Calculated properties

| Crystal | Space group | System | Method | Remark | Result |
|---|---|---|---|---|---|
| ordered Hf₀.₆Zr₀.₄N | C2/m | -1.6% axial strain in the [001] direction | GGA-PBE | - | electronic density of states at the Fermi level N(EF) 0.302 states/eV per atom; energy difference ΔE with respect to the unstrained lattice 4.308 meV per atom; σ (uniaxial, tension positive) -7.498 GPa |
| Ti | Im3̄m | - | DFT-LDA | - | N(E) within ~0.2 eV of EF 2.040 states/eV per atom; mean Fermi speed 3.271 10⁵ m/s |
| MnZn₃ | P6̄m2 | - | DFT-LDA | not the ground state; doubtful | relative total energy (P63/mmc phase taken as zero) 64.18 meV per atom |
| Na3Cl2Br | I4/mmm | +3% biaxial strain in the (110) plane | GW (G₀W₀@PBE) | - | calculated direct band gap 7.297 eV |